Q: What does PBEsol give for VCrO<sub>2</sub> [#166] (remark: not the ground state)?
A: The ΔE<sub>f</sub> is -1.6 eV per atom.